DFT results

Ag monomer at an A step (square microfacet) on Ir(111) / r2SCAN+rVV10 / nearest-neighbour distance to Ir at the foot of the step 2.76 Å / QTAIM charge at the foot of the step 0.22 e / absolute Hirshfeld spin magnetic moment at the base of the step 0.00 μ_B